First-principles data

## AgGaSiTe4 (I-4, No. 82)
r2SCAN+rVV10 results
crystallographic density Dx: 5.47 g/cm³
formation energy with respect to competing phases: 11 meV/atom
cohesive energy Ec: 3.21 eV atom⁻¹

## KCu2BeS3 (Pmm2, No. 25)
DFT-r2SCAN results
formation energy: -0.72 eV atom⁻¹

## CuS (F-43m, No. 216)
DFT-r2SCAN results
crystallographic density Dx: 4.61 g/cm³
formation energy with respect to competing phases: 15 meV/atom
cohesive energy Ec: 3.69 eV atom⁻¹
DOS at EF: 0.83 per eV per atom
experiment: CuS (P63/mmc): cohesive energy 670.2 kJ/mol (298 K); CuS (covellite, P63/mmc): density 4.64 g/cm³ (294.35 K, natural mineral)

## Sc3BSb (Pm-3m)
DFT-r2SCAN results
calculated energy band gap: 0.00 eV

## Ti2O3(CNO)2 (P-1)
r2SCAN+D4 results
crystallographic density Dx: 2.62 g/cm³

## CaSc2NiC4 (Immm, No. 71)
DFT-r2SCAN results
formation energy: -0.27 eV atom⁻¹

## CuScSeS (C2/m, No. 12)
DFT-r2SCAN results
cell volume per atom: 19.6 Å^3/atom

## Li2MgCl4 (Pna21, No. 33)
DFT-r2SCAN results
optical permittivity ε_opt: 2.36
frequency of the lowest-lying optic mode at the zone centre: 33 1/cm
highest phonon frequency at Γ with the non-analytical term correction: 426 1/cm